amorphous SiO2 surface with an OH density of 4.1 nm⁻², reaction O-H* + HfCp(NMe2)3 → O-Hf(C5H5)(NMe2)2* + HNMe2 (HfCp(NMe2)3 = (cyclopentadienyl)tris(dimethylamido)hafnium) at a full inhibitor layer of pivalic acid (bound by tBuCOOH + OH* → C5H9O2* + H2O; 2.8 per nm²), less one molecule per cell,, 1.45 nm² cell / optB88-vdW//r²SCAN+rVV10 (remark: not checked against measurements; an unconfirmed saddle; one patch of a glass that a learned potential made; the slab has a lower form) / transition-state energy relative to the separated reactants: -0.65 eV / activation barrier from the adsorbed state: 0.74 eV / change in transition-state energy due to the inhibitor (inhibited − uninhibited, most favorable site on each): 1.26 eV
bare W(110) slab, reaction HfCl4 → HfCl3* + Cl* at a full inhibitor layer of 1-hexene (bound by BuCHCH2 → C6H11* + ½ H2; 3.4 per nm²), less one molecule per cell,, 1.48 nm² cell / optB88-vdW//r²SCAN+rVV10 (remark: not checked against measurements; the inhibitors move aside, over an unknown barrier; the top may be a constrained point on the way into the layer) / transition-state energy relative to the separated reactants: -0.49 eV / change in transition-state energy due to the inhibitor (inhibited − uninhibited, most favorable site on each): 1.95 eV
bare amorphous HfO2, reaction HfCl4 → HfCl3* + Cl* at a full inhibitor layer of (dimethylamino)trimethylsilane (bound by SiMe3(NMe2) → SiC3H9* + C2H6N*; 0.8 per nm²), 1.19 nm² cell / r²SCAN+rVV10 (remark: not checked against measurements; from a constrained structure, not a true saddle; one patch of a glass that a learned potential made) / transition-state energy relative to the separated reactants: -3.04 eV / activation barrier from the adsorbed state: 0.04 eV / change in transition-state energy due to the inhibitor (inhibited − uninhibited, most favorable site on each): 0.65 eV
bare Ru(0001), reaction HfCp2Cl2 → Hf(C5H5)2Cl* + Cl* (HfCp2Cl2 = dichlorobis(cyclopentadienyl)hafnium) at a full inhibitor layer of butanethiol (bound by BuSH → C4H9S* + ½ H2; 5.7 per nm²), 1.57 nm² cell / r²SCAN+rVV10 (remark: not checked against measurements; a surface atom is drawn up, over an unknown barrier; from a constrained structure, not a true saddle; the inhibitors move aside, over an unknown barrier) / transition-state energy relative to the separated reactants: 5.30 eV / activation barrier from the adsorbed state: 5.87 eV / change in transition-state energy due to the inhibitor (inhibited − uninhibited, most favorable site on each): 7.54 eV
amorphous Si3N4 with surface densities of 4.3 NH2 and 4.3 NH per nm², reaction [C8H17O3P]H* + MoCl5 → [C8H17O3P]MoCl4* + HCl at a full inhibitor layer of octylphosphonic acid (bound by OctPO3H2 + NH2* → PC8H18O3* + NH3; 4.3 per nm²), 1.16 nm² cell / HSE06-D3(BJ)//r²SCAN+rVV10 (remark: not checked against measurements; from a constrained structure, not a true saddle; its edge-sharing tetrahedra may be unusually reactive; one patch of a glass that a learned potential made; the products lie above the transition state; the slab has a lower form) / transition-state energy relative to the separated reactants: 1.66 eV
amorphous Al2O3 surface with an OH density of 7.2 nm⁻², reaction [C2H5O]* + HfCl4 → Cl* + [C2H5O]HfCl3 at a full inhibitor layer of ethanol (bound by EtOH + OH* → C2H5O* + H2O; 5.4 per nm²), 1.11 nm² cell / r²SCAN+rVV10 (remark: not checked against measurements; from a constrained structure, not a true saddle; one patch of a glass that a learned potential made; the slab has a lower form) / transition-state energy relative to the separated reactants: -0.51 eV / activation barrier from the adsorbed state: 0.46 eV